DFT results

Formula	Space group	Case	Functional	Calculated lowest direct band-gap energy E$_{dir}$ [eV]
Sc3InAlN5	I4mm	-	PBEsol	0.271
Na$_{2}$O$_{4}$SnSr	P$\bar{6}$m2	+1.6% uniaxial strain along [0001]	GW (G0W0 from PBE)	2.709